crystal & symmetry & functional & result \\
\hline
GaCuTa4 & I422 & DFT (r2SCAN) & minimum copper–gallium bond distance d_min 2.51 Å; minimum tantalum–copper bond distance d_min 2.67 Å \\
GaCoLa2 & Cmcm & DFT (r2SCAN) & density of states at the Fermi level 0.65 per eV per atom \\
ordered CdTe0.2S0.8 & R3m & r2SCAN+rVV10 shifted to the HSE06 gap & static index of refraction (electronic only) 2.47; high-frequency dielectric constant 6.10; real part of the complex refractive index at 589 nm 2.63; zero-frequency electronic birefringence Δn(0) 0.041; optical birefringence at 589 nm 0.064; photon energy at which the direct absorption coefficient reaches 1 μm⁻¹ 0.64 eV \\
C6H10Cl2CuN14 & P21/c & r2SCAN+rVV10 & local magnetic moment on Cu 0.62 μ_B; local magnetic moment on Cl 0.10 μ_B \\